First-principles data

Q: What does r2SCAN+U give for PdNiMgO4 [Imma]?
A: The bulk modulus K is 166 GPa.